Calculated properties

At the r2SCAN level, RhTbSi3 (space group I4mm, no. 107) shows a σ_abs/V for a small spherical nanoparticle in water at λ = 400–700 nm of 12 μm²/μm³ and a σ_abs/V for a small spherical nanoparticle in water at λ = 700–1350 nm of 4.6 μm²/μm³. According to r2SCAN, Sc2BaAs2O (space group P4/mmm, no. 123) has a σ_abs/V for a small spherical nanoparticle in water at λ = 400–700 nm of 8.5 μm²/μm³ and a σ_abs/V for a small spherical nanoparticle in water at λ = 700–1350 nm of 5.2 μm²/μm³. According to r2SCAN, Fe2TaHf (space group Fm-3m, no. 225) has a σ_abs/V for a small spherical nanoparticle in water at λ = 400–700 nm of 10 μm²/μm³ and a σ_abs/V for a small spherical nanoparticle in water at λ = 700–1350 nm of 4.9 μm²/μm³. At the r2SCAN level, Zr3Ni2RuGa3 (space group P-62m) shows a σ_abs/V for a small spherical nanoparticle in water at λ = 400–700 nm of 9.0 μm²/μm³ and a σ_abs/V for a small spherical nanoparticle in water at λ = 700–1350 nm of 4.5 μm²/μm³. According to r2SCAN, GaMnSi (space group I4/mmm, no. 139) has a σ_abs/V for a small spherical nanoparticle in water at λ = 400–700 nm of 6.4 μm²/μm³ and a σ_abs/V for a small spherical nanoparticle in water at λ = 700–1350 nm of 6.2 μm²/μm³. At the r2SCAN level, Ga7NiLa2 (space group I4_1md, no. 109) shows a σ_abs/V for a small spherical nanoparticle in water at λ = 400–700 nm of 12 μm²/μm³ and a σ_abs/V for a small spherical nanoparticle in water at λ = 700–1350 nm of 4.6 μm²/μm³. According to r2SCAN, Al4IrRuNi2 (space group R-3m, no. 166) has a σ_abs/V for a small spherical nanoparticle in water at λ = 400–700 nm of 21 μm²/μm³ and a σ_abs/V for a small spherical nanoparticle in water at λ = 700–1350 nm of 7.1 μm²/μm³. At the r2SCAN level, kappa-phase Re4Zr9B shows a σ_abs/V for a small spherical nanoparticle in water at λ = 400–700 nm of 11 μm²/μm³ and a σ_abs/V for a small spherical nanoparticle in water at λ = 700–1350 nm of 4.2 μm²/μm³. According to r2SCAN, V2PtC (space group P63/mmc) has a σ_abs/V for a small spherical nanoparticle in water at λ = 400–700 nm of 12 μm²/μm³ and a σ_abs/V for a small spherical nanoparticle in water at λ = 700–1350 nm of 3.8 μm²/μm³. At the r2SCAN level, Sc2FeNiC (space group P4/mmm) shows a σ_abs/V for a small spherical nanoparticle in water at λ = 400–700 nm of 17 μm²/μm³ and a σ_abs/V for a small spherical nanoparticle in water at λ = 700–1350 nm of 7.3 μm²/μm³. At the r2SCAN level, Hg2Nd (space group P6/mmm, no. 191) shows a σ_abs/V for a small spherical nanoparticle in water at λ = 400–700 nm of 16 μm²/μm³ and a σ_abs/V for a small spherical nanoparticle in water at λ = 700–1350 nm of 5.9 μm²/μm³. According to r2SCAN, Ag5PdLa6 (space group Cmmm, no. 65) has a σ_abs/V for a small spherical nanoparticle in water at λ = 400–700 nm of 26 μm²/μm³ and a σ_abs/V for a small spherical nanoparticle in water at λ = 700–1350 nm of 8.3 μm²/μm³. At the r2SCAN+rVV10 level, Pt2Sr3Sb4 (space group C2/m, no. 12) shows a σ_abs/V for a small spherical nanoparticle in water at λ = 400–700 nm of 15 μm²/μm³ and a σ_abs/V for a small spherical nanoparticle in water at λ = 700–1350 nm of 7.3 μm²/μm³. According to r2SCAN, Ga3PtSc2 (space group P3m1, no. 156) has a σ_abs/V for a small spherical nanoparticle in water at λ = 400–700 nm of 12 μm²/μm³ and a σ_abs/V for a small spherical nanoparticle in water at λ = 700–1350 nm of 4.2 μm²/μm³. At the r2SCAN level, Ag3Sb (space group Pmmn, no. 59) shows a σ_abs/V for a small spherical nanoparticle in water at λ = 400–700 nm of 12 μm²/μm³ and a σ_abs/V for a small spherical nanoparticle in water at λ = 700–1350 nm of 4.1 μm²/μm³. According to r2SCAN, NbPt5Al (space group P4/mmm) has a σ_abs/V for a small spherical nanoparticle in water at λ = 400–700 nm of 6.8 μm²/μm³ and a σ_abs/V for a small spherical nanoparticle in water at λ = 700–1350 nm of 2.2 μm²/μm³. At the r2SCAN level, Ga2Au2Mg2Y (space group R-3m, no. 166) shows a σ_abs/V for a small spherical nanoparticle in water at λ = 400–700 nm of 22 μm²/μm³ and a σ_abs/V for a small spherical nanoparticle in water at λ = 700–1350 nm of 7.5 μm²/μm³. According to r2SCAN, PtCa4Ge3 (space group Pmm2, no. 25) has a σ_abs/V for a small spherical nanoparticle in water at λ = 400–700 nm of 15 μm²/μm³ and a σ_abs/V for a small spherical nanoparticle in water at λ = 700–1350 nm of 7.6 μm²/μm³. According to r2SCAN, Al2Au3 (space group Pnma, no. 62) has a σ_abs/V for a small spherical nanoparticle in water at λ = 400–700 nm of 13 μm²/μm³ and a σ_abs/V for a small spherical nanoparticle in water at λ = 700–1350 nm of 3.2 μm²/μm³. At the r2SCAN level, AuTa2 (space group Fmmm, no. 69) shows a σ_abs/V for a small spherical nanoparticle in water at λ = 400–700 nm of 14 μm²/μm³ and a σ_abs/V for a small spherical nanoparticle in water at λ = 700–1350 nm of 4.1 μm²/μm³. At the r2SCAN level, AlLaGe (space group P6_3/mmc, no. 194) shows a σ_abs/V for a small spherical nanoparticle in water at λ = 400–700 nm of 18 μm²/μm³ and a σ_abs/V for a small spherical nanoparticle in water at λ = 700–1350 nm of 5.3 μm²/μm³. At the r2SCAN level, Ir2NbZrCa (space group I-4m2, no. 119) shows a σ_abs/V for a small spherical nanoparticle in water at λ = 400–700 nm of 14 μm²/μm³ and a σ_abs/V for a small spherical nanoparticle in water at λ = 700–1350 nm of 7.2 μm²/μm³. According to r2SCAN, Sc2Mo4Si5 (space group Ibam) has a σ_abs/V for a small spherical nanoparticle in water at λ = 400–700 nm of 10 μm²/μm³ and a σ_abs/V for a small spherical nanoparticle in water at λ = 700–1350 nm of 4.0 μm²/μm³. According to r2SCAN, ScZrN2 (space group R-3m) has a σ_abs/V for a small spherical nanoparticle in water at λ = 400–700 nm of 41 μm²/μm³ and a σ_abs/V for a small spherical nanoparticle in water at λ = 700–1350 nm of 4.1 μm²/μm³. At the r2SCAN level, Ga4Zn2La3 (space group C2/m, no. 12) shows a σ_abs/V for a small spherical nanoparticle in water at λ = 400–700 nm of 17 μm²/μm³ and a σ_abs/V for a small spherical nanoparticle in water at λ = 700–1350 nm of 7.7 μm²/μm³. At the r2SCAN+rVV10 level, NbCoTe5 (space group Cmcm, no. 63) shows a σ_abs/V for a small spherical nanoparticle in water at λ = 400–700 nm of 13 μm²/μm³ and a σ_abs/V for a small spherical nanoparticle in water at λ = 700–1350 nm of 6.3 μm²/μm³. At the r2SCAN level, YSc5Al6 (space group Immm) shows a σ_abs/V for a small spherical nanoparticle in water at λ = 400–700 nm of 14 μm²/μm³ and a σ_abs/V for a small spherical nanoparticle in water at λ = 700–1350 nm of 3.0 μm²/μm³. According to r2SCAN, CaPtAl4Ge2 (space group R-3m) has a σ_abs/V for a small spherical nanoparticle in water at λ = 400–700 nm of 11 μm²/μm³ and a σ_abs/V for a small spherical nanoparticle in water at λ = 700–1350 nm of 7.9 μm²/μm³. At the r2SCAN level, La2AgAl3 (space group P63/mmc) shows a σ_abs/V for a small spherical nanoparticle in water at λ = 400–700 nm of 14 μm²/μm³ and a σ_abs/V for a small spherical nanoparticle in water at λ = 700–1350 nm of 4.4 μm²/μm³. According to r2SCAN, Rh3Zr2Si (space group R-3m, no. 166) has a σ_abs/V for a small spherical nanoparticle in water at λ = 400–700 nm of 13 μm²/μm³ and a σ_abs/V for a small spherical nanoparticle in water at λ = 700–1350 nm of 3.6 μm²/μm³. At the r2SCAN level, Pt2IrNi (space group Cmmm, no. 65) shows a σ_abs/V for a small spherical nanoparticle in water at λ = 400–700 nm of 11 μm²/μm³ and a σ_abs/V for a small spherical nanoparticle in water at λ = 700–1350 nm of 2.4 μm²/μm³. At the r2SCAN+rVV10 level, Ag2SbCl8 (space group C2/m, no. 12) shows a σ_abs/V for a small spherical nanoparticle in water at λ = 400–700 nm of 15 μm²/μm³ and a σ_abs/V for a small spherical nanoparticle in water at λ = 700–1350 nm of 6.3 μm²/μm³.